{"formula": "non-crystalline Ga-Zn oxide of metal composition Ga:Zn = 1:5", "case": "Zn atom (bonded to 4 O at 1.95 to 2.00 Å), pristine structure from quench run 3", "xc": "HSE06 on r2SCAN geometries", "remark": "such values missed their lab check; a learned potential made the glass", "C_Q(⁶⁷Zn) [MHz]": -19.7}
{"formula": "interface-adjacent In vacancy in the Al2O3/In0.5Ga0.5As(001) heterostructure with a cation-terminated In0.5Ga0.5As surface", "case": "3.3 Å into the In0.5Ga0.5As from interface 2, the lower cation-terminated (001) face of In0.5Ga0.5As against Al2O3, at a site bonded to 4 As, Fermi level at the VBM of In0.5Ga0.5As, against tetragonal In", "xc": "r²SCAN", "remark": "one site in one model; the defect moves or rebonds away from this site; not checked against measurements", "ΔEf, charge state +2 [eV]": 2.94, "ΔEf, charge state +1 [eV]": 2.41}